Simulation summary

antiperovskite La3AlC(110) surface, terminated by half a layer of La, with LaAlC beneath; r2SCAN; vacuum work function 2.06 eV